Compound & Space group & Theory & Heat of formation [eV per atom] \\
\hline
Cl1 Cr1 La1 O4 & C2/m & r²SCAN+U & -2.51 \\